The complex formed by substitutional N on the O site and substitutional Ti on the Mg site in cubic MgO (magnesia) (Fm3̄m) (lowest-energy structure taken separately for each charge) was studied in DD-r2SCAN (remark: the supercell may bias an open shell's anisotropy; not checked against measurements), where its minimum dE_f/dε over defect orientations for biaxial tensile strain in the (001) plane, q = -1, EF at the VBM equals -149 meV/%, its upper bound over defect orientations of the formation energy change per unit tensile biaxial strain in the (001) plane, charge -1, Fermi level at VBM equals -114 meV/%, its strain sensitivity of the defect formation energy under [110] uniaxial tensile stress, signed minimum over orientations (q = -1, Fermi level at VBM) equals -70 meV/% and its max. dE_f/dε over orientations (uniaxial stress ∥ [110], tensile ε > 0, q = -1, EF = E_VBM) equals -54 meV/%.
Within r2SCAN, the complex formed by substitutional Fe on the Ga site and substitutional Zn on the Ga site in β-gallia (lowest-energy structure taken separately for each charge) (remark: the spin is unsure; the supercell may bias an open shell's anisotropy; not checked against measurements) is found to have a biaxial strain coefficient of the formation energy ((001) plane, tensile strain positive) in charge state +1, Fermi energy at the valence-band maximum of 42 meV/% and a formation energy change per unit tensile strain under [100] uniaxial stress, q = +1, EF at the valence band maximum of 22 meV/%.